{"formula": "bare AlN(10-10)", "case": "surface N atom (bonded to 4 Al; 0.1 Å below the adsorbate-free surface's top heavy atom) beside reacted TaCl5 (split into Cl4Ta (on Al and N) and Cl (on Al)), coverage 1.08 per nm²", "xc": "r2SCAN on r2SCAN+rVV10 geometries", "remark": "other products may be lower", "ground-state q_Bader(N) [e]": -2.38, "Bader atomic charge q(N) in the core-hole final state, hole charge counted [e]": -1.75}
{"formula": "bare β-Si₃N₄ (101̄0) surface", "case": "surface N atom (bonded to 2 Si, and to B of the adsorbate; level with the adsorbate-free surface's top heavy atom) beside reacted BCl3 (split into BCl2 (on N) and Cl (on Si)), coverage 0.76 per nm²", "xc": "r2SCAN on r2SCAN+rVV10 geometries", "remark": "other products may be lower", "ground-state q_Bader(N) [e]": -2.25, "Bader atomic charge q(N) in the core-hole final state, hole charge counted [e]": -1.72}